Simulation summary

ordered Mg₀.₅Cd₀.₅S₀.₇₅Te₀.₂₅ (P3m1), Te-site P (PTe), 1 in 4 / HSE / computed ε(lowest unoccupied) − ε(highest occupied): 0.000 eV
In₂Ga₄PAs₅ (P3m1), neutral Ga monovacancy (VGa) (site 4 of 4), 36-atom cell / HSE / computed ε(lowest unoccupied) − ε(highest occupied): 0.000 eV
SmSeO3Cl (Pnma) / HSEsol / computed ε(lowest unoccupied) − ε(highest occupied): 3.767 eV / maximum site-projected spin moment: 4.873 μB
Hg6SSe5 (P1), P substituting for Se (site 5 of 5), 1 in 10 / HSE / computed ε(lowest unoccupied) − ε(highest occupied): 0.000 eV
stannite Cu₂CdGeTe₄, Te-site Bi (BiTe), 3.12% Bi / GGA-PBEsol / computed ε(lowest unoccupied) − ε(highest occupied): 0.000 eV
zinc-blende mercuric telluride, Te-site I (ITe), 25% I / GGA-PBEsol / computed ε(lowest unoccupied) − ε(highest occupied): 0.000 eV
In3Ga2N5 (R3m), S substituting for N (site 3 of 5), 20% S / r²SCAN / computed ε(lowest unoccupied) − ε(highest occupied): 0.000 eV
Hf₃Au₂Al intermetallic (Fd-3m) / r2SCAN+D3(BJ) / computed ε(lowest unoccupied) − ε(highest occupied): 0.000 eV
karrooite (magnesium dititanate), Mg-site Ir (IrMg), 1 in 6 / HSE / computed ε(lowest unoccupied) − ε(highest occupied): 0.000 eV
Hf2TiSSe5 (P3m1), neutral S vacancy, 36-atom cell / HSE12s+SOC / computed ε(lowest unoccupied) − ε(highest occupied): 0.000 eV
MgGeSn2O6 (R3), Ga substituting for Sn (site 2 of 2), 1 in 8 / GW (G0W0@HSE06) / computed ε(lowest unoccupied) − ε(highest occupied): 2.088 eV
bismuth indium iron oxide (Bi₂InFeO₆) (R3), neutral Bi monovacancy (VBi) (site 1 of 2), 30-atom cell / GGA-PBEsol (remark: doubtful: the moment doesn't fit the electron count, so bands are partly filled on this k-mesh) / computed ε(lowest unoccupied) − ε(highest occupied): 0.000 eV
Cu₂ZnGeTe₄ (I-42m), Cu-site Hg (HgCu), 1 in 8 / GGA-PBEsol / computed ε(lowest unoccupied) − ε(highest occupied): 0.000 eV
tantalum niobium vanadium nitride (Ta₂NbVN₄) (P-6m2), N-site B (B(N)) (next to 3 Ta and 3 V), 1 in 16 / HSE / computed ε(lowest unoccupied) − ε(highest occupied): 0.000 eV
La₂SiO₅ (lanthanum oxyorthosilicate) (P2₁/c), La-site Ti (TiLa) (8-fold site), 1 in 8 / r²SCAN / computed ε(lowest unoccupied) − ε(highest occupied): 1.336 eV
langasite-type Ba₃Fe₃Si₂TaO₁₄, neutral O monovacancy (VO) (site 1 of 3), 46-atom cell / N12 (remark: not the ground state) / computed ε(lowest unoccupied) − ε(highest occupied): 0.216 eV
chalcopyrite CdSnP2 (I-42d), Bi substituting for Cd, 1 in 8 / LDA / computed ε(lowest unoccupied) − ε(highest occupied): 0.000 eV
In₂AlPSb₂ (P3m1), In-site Hg (HgIn) (site 3 of 4), 1 in 16 / HSE / computed ε(lowest unoccupied) − ε(highest occupied): 0.000 eV
molybdenite (molybdenum(IV) sulfide) (P6₃/mmc), Mo-site Co (CoMo), 1 in 8 / rVV10 (remark: doubtful: the moment doesn't fit the electron count, so bands are partly filled on this k-mesh) / computed ε(lowest unoccupied) − ε(highest occupied): 0.000 eV
LaTiP₂O₈ (C2), O-site N (NO) (site 4 of 4), 1 in 32 / HSE / computed ε(lowest unoccupied) − ε(highest occupied): 2.537 eV / M_tot per cell: 3 μB / maximum site-projected spin moment: 0.755 μB
HfTiN₂O (I4mm), Ti-site vanadium, 1 in 5 / DD-r2SCANH / computed ε(lowest unoccupied) − ε(highest occupied): 1.881 eV / M_tot per cell: 1 μB / maximum site-projected spin moment: 0.945 μB
CdHg₅S₂Te₄ (P3m1), Te-site Sb (SbTe) (site 3 of 4), 1 in 12 / GGA-PBEsol / computed ε(lowest unoccupied) − ε(highest occupied): 0.000 eV
lithium zinc gallium oxide (LiZn₂GaO₄) (I-42m), neutral Zn monovacancy (VZn), 32-atom cell / DD-r2SCANH / computed ε(lowest unoccupied) − ε(highest occupied): 2.442 eV / M_tot per cell: 2 μB / maximum site-projected spin moment: 0.477 μB
Rb2PdCl4F2 (C2/m), Co substituting for Pd, 1 in 4 / RS-DDH / computed ε(lowest unoccupied) − ε(highest occupied): 2.119 eV / M_tot per cell: 3 μB / maximum site-projected spin moment: 2.835 μB